First-principles data

GGA-PBEsol run on Mg2ZnO3 (001) [Immm], film thickness 13.6 Å finished: electron affinity = 3.03 eV